Ru₂CoAl₃ intermetallic [P4/mmm] by HSE12 => calculated E_gap 0.00 eV